DFT results

HISS gives a Si dangling bond (backed by three Si, a model of the Pb1 centre) near the interface of SiO₂/Si(001) (0.6 Å into the Si from interface 2, total charge +1, reaction: Si-H → bare Si + H in a nearby bond) (remark: one path at one site in one model; the same calculation in HSE06 missed its lab check) an energy of the transition state relative to the neutral passivated site alone and a hole at the valence edge of Si of 2.42 eV and an energy of the final state relative to the neutral passivated site alone and a hole at the valence edge of Si of 1.61 eV.
HSE06 hybrid DFT predicts that a Si dangling bond (backed by three Si, a centre of the Pb family) near the interface of Si₄O₅N₂/Si(001) (0.9 Å into the Si from interface 1, total charge +1, reaction: Si-H → bare Si + H in a nearby bond) (remark: one path at one site in one model; this method missed its lab check) has an energy of the transition state relative to the neutral passivated site alone and a hole at the valence edge of Si of 2.10 eV.